First-principles data

At the r²SCAN+rVV10 level, the reaction O-H* + O-SnCl3* → (O)2SnCl2* + HCl (later ligand exchange; following O-H* + SnCl4 → O-SnCl3* + HCl; the grafted Sn is bonded to one O and one OH of the surface) on amorphous SiO2 with 4.1 OH per nm² (1.45 nm² cell) (remark: this method missed its lab check on barriers; one patch of a glass that a learned potential made) shows an energy barrier of 0.91 eV, a reverse barrier from the adsorbed products of 0.34 eV and an overall energy barrier including desorption (largest rise from any state to a later one) of 0.98 eV.